Ru(0001) with one hcp-bound O atom per four top-layer Ru atoms (2×2 periodicity), surface Ru atom (bonded to O and 9 Ru, and to C and S of the adsorbate; 1.1 Å below the adsorbate-free surface's top heavy atom) beside intact adsorbed COS, 0.99 nm⁻² coverage
functional: r²SCAN on r²SCAN+rVV10 geometries
remark: partly dissociated, with a bond stretched by over 18%; at best metastable, as a reacted form is lower
ground-state Bader charge of Ru: 0.33 e
final-state partial charge on Ru from Bader analysis, including the charge of the core hole: 0.00 e

clean RuAl(110), surface Ru atom (bonded to 6 Al and 4 Ru, and to O of the adsorbate; 0.1 Å above the adsorbate-free surface's top heavy atom) beside intact adsorbed H2O, 1.00 nm⁻² coverage
functional: r²SCAN on r²SCAN+rVV10 geometries
ground-state Bader charge of Ru: -1.56 e
final-state partial charge on Ru from Bader analysis, including the charge of the core hole: -1.40 e